Computed values

We ran vdW-DF-cx on BaAu2ZnGa (space group I-4m2) and found that its density of states within about 0.2 eV of the Fermi energy is 0.489 states/eV per atom. When ZnZr (space group P-3m1) is calculated with HSE06 hybrid DFT, the density of states within about 0.2 eV of the Fermi energy is 0.547 states/eV per atom and the mean Fermi velocity ⟨vF⟩ is 3.835 10⁵ m/s. When L12 yttrium trialuminide is calculated with r2SCAN meta-GGA, the density of states within about 0.2 eV of the Fermi energy is 0.277 states/eV per atom, the mean Fermi velocity ⟨vF⟩ is 8.935 10⁵ m/s, the polarization-averaged intraband plasma energy is 5.963 eV, the direction-averaged ρλ is 14.28 10⁻¹⁶ Ω m² and the ΔE relative to P63/mmc is 28.86 meV atom⁻¹. We ran r²SCAN+SOC on Ga2NSb (space group Pmc21) (+2.4% strain along [100], no Poisson relaxation) and found that its density of states within about 0.2 eV of the Fermi energy is 0.150 states/eV per atom.